First-principles data

Compound; Symmetry; Case; Method; Result
alpha-trisilicon tetranitride; -; palladium incorporated on the silicon sublattice, on the 6c site with 4 N neighbours at a mean 1.74 Å; r2SCAN; "nearest-neighbour Pd–N distance, charge state +2 1.86 Å; off-centre displacement of the Pd atom at charge +2 0.30 Å; nearest-neighbour Pd–N distance, charge state +1 1.87 Å; off-centre displacement of the Pd atom at charge +1 0.32 Å; nearest-neighbour Pd–N distance, charge state -3 2.05 Å; off-centre displacement of the Pd atom at charge -3 0.55 Å"
hexagonal boron nitride; -; palladium incorporated on the boron sublattice; HSE06; "nearest-neighbour Pd–N distance, charge state -2 2.06 Å; off-centre displacement of the Pd atom at charge -2 1.20 Å; nearest-neighbour Pd–N distance, charge state -3 2.09 Å; off-centre displacement of the Pd atom at charge -3 1.42 Å"
disilicon dinitride oxide (Si2ON2); Cmc21, no. 36; palladium interstitial; HSE06; "nearest-neighbour Pd–N distance, charge state +2 2.07 Å; nearest-neighbour Pd–N distance, charge state +1 2.27 Å; nearest-neighbour Pd–N distance, charge state 0 2.45 Å; nearest-neighbour Pd–Si distance, charge state -2 2.28 Å"